Simulation summary

- Li4TiGe3B4O16 [P2]: r²SCAN total magnetic moment per atom 0.0 μB per atom
- AuZn4Ga4 [I4/mmm]: r²SCAN hyperbolic bandwidth 0.00 eV, metric chroma (C*) 2, lightness L* 94, a* (redness/greenness) 1, b* -1, lowest of the three principal plasma energies 9.04 eV
- Hf2Ni3Bi3 [Imm2]: LDA cell volume per atom 21 Å³ per atom
- Li2(NH2)Br [Pmmn]: HSE06+D3 ΔHf -0.9 eV atom⁻¹
- Na2PbO3 (sodium plumbate) [C2/m]: r²SCAN cell volume per atom 13 Å³ per atom
- NaAuIn2 [Cmcm]: r²SCAN flat-surface absorptance averaged over the solar spectrum 35 %, negative of the ratio of the real to the imaginary part of the permittivity at 633 nm 0.46, spectral reflectance at 633 nm 64 %, daylight transmittance at a film thickness of 10 nm 23 %, reflectance contrast between polarisations at 633 nm 6 points, ωp,mid/ωp,max (principal values) 1
- LuCdCCl [P-3m1]: r2SCAN+rVV10 cell volume per atom 19 Å³ per atom
- Ga4Al2O9 [C2/m]: an optimally tuned hybrid (PBE-based) optimally tuned αSR 28.8 %, Wannier spread Ω of the orbital used for tuning 0.92 Å²
- Sr2MgH6 [P-3m1]: r2SCAN+rVV10 maximum eigenvalue of the hole effective-mass tensor 2.11 mₑ, VB1–VB2 splitting at the VBM 1.08 eV, minimum energy separation to the next conduction band for states near the CBM 0.91 eV, minimum energy spacing between the highest and second-highest valence bands near the band edge 0.29 eV
- Rh2O3 (rhodium(III) oxide) [Pbcn]: GW (G0W0@r2SCAN) calculated electronic band gap 1.5 eV [measured: Rh2O3 (I, R-3c): band gap 1.4 eV]
- KSb(BO3)2 [R-3], gap: HSE06, wavelength: 589, thickness: 500: r2SCAN with independent particles and HSE06's gap, where absorption reaches 1 per μm (remark: by direct transitions alone, 0.56 eV above the indirect gap) photon energy at which the absorption coefficient reaches 1 μm⁻¹ 6.05 eV
- Li3NbO4 (lithium orthoniobate) [Cmcm]: r²SCAN total magnetic moment per atom 0.0 μB per atom
- YScIr [Pnma]: r²SCAN ΔHf -0.8 eV atom⁻¹
- MoGeSi [P4/nmm]: r2SCAN+rVV10 cell volume per atom 14 Å³ per atom
- HfAlB4 [P6/mmm]: r²SCAN total magnetic moment per atom 0.0 μB per atom
- InHfNbN4 [Ima2]: r²SCAN ΔHf -1.1 eV atom⁻¹